Computed values

Formula; Symmetry; Functional; Calculated direct gap Eg^dir [eV]; Calculated band gap with SOC [eV]
rhombohedral Y6IrO12; No. 148; HSE06; 2.21; 2.03